DFT (r2SCAN) gives a Sr3Cd2P4(010) slab (#12) (d_slab = 4.3 Å) a conduction band minimum below the vacuum level of 2.48 eV.
BEEF-vdW gives a two-dimensional crystal of CrGe2F6 (#2) (1L nanosheet) a conduction band minimum below the vacuum level of 3.15 eV.
r²SCAN+rVV10 predicts that a double perovskite Ca2CoTeO6(010) slab (d_slab = 5.6 Å) has a conduction band minimum below the vacuum level of 4.87 eV.
DFT (r2SCAN) predicts that a PbSbO2I(010) slab (#11) (d_slab = 10.6 Å) has a conduction band minimum below the vacuum level of 2.95 eV.